DFT results

Crystal, Space group, Case, measured, Method, Result
Er5Ni2In, "I4/mcm, No. 140", -, -, r²SCAN, theoretical density 9.38 g cm⁻³; energy relative to competing phases 29 meV/atom; density of states at the Fermi level 0.92 per eV per atom
Ba2PtAl, "R3m, No. 160", -, -, r²SCAN, theoretical density 5.40 g cm⁻³; energy relative to competing phases 56 meV/atom; cohesion energy 4.00 eV per atom; density of states at the Fermi level 0.89 per eV per atom
Ba2ZnIn7, "P-4m2, No. 115", -, -, r²SCAN+rVV10, theoretical density 6.66 g cm⁻³; energy relative to competing phases 22 meV/atom; cohesion energy 2.94 eV per atom; density of states at the Fermi level 0.30 per eV per atom
Ba3Cd2Bi2Sb2, C2/m, -, -, r²SCAN+rVV10, theoretical density 6.73 g cm⁻³; energy relative to competing phases 1 meV/atom; cohesion energy 3.12 eV per atom; density of states at the Fermi level 0.15 per eV per atom
HgIn, "R-3m, No. 166", no spin, -, r²SCAN+rVV10, theoretical density 10.54 g cm⁻³; cohesion energy 1.72 eV per atom; density of states at the Fermi level 0.408 per eV per atom
LiSr4CuO4(CO3)2, "Amm2, No. 38", -, -, r²SCAN+rVV10, theoretical density 4.43 g cm⁻³; energy relative to competing phases 83 meV/atom; cohesion energy 5.51 eV per atom
Ca3La2Ge3O12, "Ia-3d, No. 230", -, -, r²SCAN, theoretical density 4.76 g cm⁻³; energy relative to competing phases 79 meV/atom; cohesion energy 5.79 eV per atom
barium metavanadate, "C222, No. 21", -, -, r²SCAN, theoretical density 3.92 g cm⁻³; energy relative to competing phases -12 meV/atom; cohesion energy 6.00 eV per atom
Cu2CdSiS4, "I-42m, No. 121", -, "Cu2CdSiS4 (orthorhombic, Pmn21): density 4.27 g/cm³ (X-ray density)", r²SCAN, theoretical density 4.31 g cm⁻³; cohesion energy 3.81 eV per atom
δ-Pd2Al3, P-3m1, -, density 6.132 g/cm³ (X-ray), vdW-DF-cx, theoretical density 6.14 g cm⁻³; energy relative to competing phases -14 meV/atom; density of states at the Fermi level 0.24 per eV per atom
reidite (zirconium silicate), "I41/a, No. 88", -, "density 5.16 g/cm³ (reidite, scheelite type)", r²SCAN+rVV10, theoretical density 5.18 g cm⁻³; energy relative to competing phases 54 meV/atom; cohesion energy 7.12 eV per atom
CaRhSn2, Cmcm, -, -, r²SCAN, theoretical density 7.11 g cm⁻³; energy relative to competing phases -31 meV/atom; cohesion energy 4.21 eV per atom; density of states at the Fermi level 0.35 per eV per atom
Mg5Ru, "C2/m, No. 12", -, -, r²SCAN, theoretical density 3.18 g cm⁻³; energy relative to competing phases 53 meV/atom; density of states at the Fermi level 0.41 per eV per atom
ditantalum silicide, "I4/mcm, No. 140", -, density 13.5 g/cm³ (C16), r²SCAN, theoretical density 13.48 g cm⁻³; energy relative to competing phases -4 meV/atom; cohesion energy 7.47 eV per atom; density of states at the Fermi level 0.47 per eV per atom
Y2AlGe3, Pnma, -, -, GGA-PBEsol, theoretical density 5.73 g cm⁻³; energy relative to competing phases 1 meV/atom; density of states at the Fermi level 0.42 per eV per atom
Pd4Cu, "I4/mmm, No. 139", -, -, GGA-PBEsol, theoretical density 11.65 g cm⁻³; energy relative to competing phases 10 meV/atom; density of states at the Fermi level 1.82 per eV per atom